isolated V adatom on Ta(110); r²SCAN+rVV10 (remark: this method missed its lab check on barriers); ΔE_hop, easy direction 0.274 eV